{"compound": "half-Heusler FeTiTe", "method": "r2SCAN+rVV10", "magnetization M [Bohr magnetons per atom]": 0.00}
{"compound": "BaHo3Ir3", "space_group": "P4/nmm", "method": "r²SCAN", "remark": "4f moments left out; the magnetic order is undecided", "magnetization M [Bohr magnetons per atom]": 0.03}
{"compound": "CaSeO4 (calcium selenate)", "space_group": "Cmce", "method": "r²SCAN", "magnetization M [Bohr magnetons per atom]": 0.00}
{"compound": "Hg2PCl2", "space_group": "C2/m", "method": "r2SCAN+rVV10", "magnetization M [Bohr magnetons per atom]": 0.00}
{"compound": "Gd5Pd2Bi", "space_group": "I4/mcm", "method": "r²SCAN", "magnetization M [Bohr magnetons per atom]": 4.95}
{"compound": "Hf2In2N", "space_group": "P-3m1", "method": "r²SCAN", "magnetization M [Bohr magnetons per atom]": 0.00}
{"compound": "Al2TeO6", "space_group": "P-31m", "method": "r2SCAN+rVV10", "magnetization M [Bohr magnetons per atom]": 0.00}
{"compound": "Ba2CuScO4", "space_group": "P4/mmm", "method": "r²SCAN", "magnetization M [Bohr magnetons per atom]": 0.00}
{"compound": "K4Na5Lu9O18", "space_group": "P31m", "method": "r²SCAN", "magnetization M [Bohr magnetons per atom]": 0.00}
{"compound": "K4SiO4 (potassium orthosilicate)", "space_group": "P42/nmc", "method": "r²SCAN", "magnetization M [Bohr magnetons per atom]": 0.00}
{"compound": "TaOF2", "space_group": "C2/m", "method": "HSE06+D3", "magnetization M [Bohr magnetons per atom]": 0.00}
{"compound": "TlNO2", "space_group": "Amm2", "method": "r2SCAN+rVV10", "magnetization M [Bohr magnetons per atom]": 0.00}
{"compound": "ZrMoP", "space_group": "P-62m", "method": "r²SCAN", "magnetization M [Bohr magnetons per atom]": 0.00}
{"compound": "RbPb2F5", "space_group": "I4/mcm", "method": "r²SCAN", "magnetization M [Bohr magnetons per atom]": 0.00}
{"compound": "KPbF3", "space_group": "R3c", "method": "r²SCAN", "magnetization M [Bohr magnetons per atom]": 0.00}
{"compound": "Zn3(PO4)2 (zinc orthophosphate)", "space_group": "P-1", "method": "PBEsol", "magnetization M [Bohr magnetons per atom]": 0.00}